DFT results

## D023-Ga3Zr, (100) slab, thickness t = 6.0 Å
DFT-PBE results
surface energy: 1.3 J/m²